First-principles data

[r2SCAN meta-GGA] polar orthorhombic ZrO₂ (space group 29) with cation-site Al at 6.25% and compensating O vacancies on 1.56% of the O sublattice, (111) film at 0% biaxial strain, one quasi-random Zr30Al2O63 cell, single domain, axis 1 the long one and 3 along the polarization as counted from fluorite (remark: not checked against measurements): piezoelectric tensor element e31 = -1.25 C/m2, piezoelectric tensor element e32 = -1.86 C/m2, piezoelectric tensor element e15 = -0.17 C/m2, piezoelectric tensor element e24 = 1.05 C/m2
[r2SCAN meta-GGA] Pca2₁ ZrO₂ with 6.25% Ce on the cation sites, (001) film at -3% biaxial strain, one quasi-random Zr30Ce2O64 cell, single domain, axis 1 the long one and 3 along the polarization as counted from fluorite (remark: not checked against measurements): piezoelectric tensor element e31 = -0.62 C/m2, piezoelectric tensor element e32 = -2.06 C/m2, piezoelectric tensor element e15 = 0.03 C/m2, piezoelectric tensor element e24 = 0.92 C/m2
[r2SCAN+rVV10] wurtzite Al₀.₆₇Sc₀.₃₃N alloyed with Be at 8.33% of the metal sites and O at 8.33% of the non-metal sites, stress-free, one quasi-random Al28Sc16Be4N44O4 cell, single domain (remark: not checked against measurements): piezoelectric tensor element e31 = -0.60 C/m2, piezoelectric tensor element e15 = -0.19 C/m2, effective thin-film piezoelectric coefficient e31,f = -2.09 C/m2
[DFT-LDA] wurtzite ZnO:Sc with 4.17% cation-site substitution and 2.08% of cation sites vacant for charge compensation, stress-free, one quasi-random Zn45Sc2O48 cell, single domain (remark: not checked against measurements): piezoelectric tensor element e31 = -0.40 C/m2, piezoelectric tensor element e15 = -0.50 C/m2, effective thin-film piezoelectric coefficient e31,f = -2.39 C/m2
[r2SCAN+rVV10] polar orthorhombic Hf₀.₅Zr₀.₅O₂ (space group 29) with cation-site Er at 12.5% and compensating O vacancies on 3.12% of the O sublattice, stress-free, one quasi-random Hf14Zr14Er4O62 cell, single domain, axis 1 the long one and 3 along the polarization as counted from fluorite (remark: not checked against measurements): piezoelectric tensor element e31 = 0.06 C/m2, piezoelectric tensor element e32 = -1.14 C/m2, piezoelectric tensor element e15 = 0.23 C/m2, piezoelectric tensor element e24 = 0.75 C/m2
[GGA-PBEsol] wurtzite Zn₀.₆₇Mg₀.₃₃O:Sn with 4.17% cation-site substitution and 4.17% of cation sites vacant for charge compensation, stress-free, one quasi-random Zn28Mg16Sn2O48 cell, single domain (remark: not checked against measurements): piezoelectric tensor element e31 = -0.44 C/m2, piezoelectric tensor element e15 = -0.38 C/m2, effective thin-film piezoelectric coefficient e31,f = -2.68 C/m2
[HSE06 hybrid DFT] HfO₂ doped with 12.5% Mo (cation-site basis) in the polar orthorhombic Pca2_1 phase, with 6.25% cation vacancies (cation-site basis) as charge compensation, stress-free, one quasi-random Hf26Mo4O64 cell, single domain, axis 1 the long one and 3 along the polarization as counted from fluorite (remark: not checked against measurements): piezoelectric tensor element e31 = -2.32 C/m2, piezoelectric tensor element e32 = -1.43 C/m2, piezoelectric tensor element e15 = -0.54 C/m2, piezoelectric tensor element e24 = 0.42 C/m2
[DFT-LDA] wz-GaN with a cation-site B concentration of 16.7%, (0001) film at +1% biaxial strain, one quasi-random Ga40B8N48 cell, single domain (remark: not checked against measurements; linear only in small strains): piezoelectric tensor element e31 = -0.24 C/m2, piezoelectric tensor element e15 = -0.14 C/m2, effective thin-film piezoelectric coefficient e31,f = -0.37 C/m2
[r2SCAN+rVV10] polar orthorhombic (Pca21) HfO2 with Gd on 6.25% of the cation sites and compensating vacancies on 1.56% of the O sites, (001) film at -3% biaxial strain, one quasi-random Hf30Gd2O63 cell, single domain, axis 1 the long one and 3 along the polarization as counted from fluorite (remark: not checked against measurements): piezoelectric tensor element e31 = -0.58 C/m2, piezoelectric tensor element e32 = -1.71 C/m2, piezoelectric tensor element e15 = 0.07 C/m2, piezoelectric tensor element e24 = 0.81 C/m2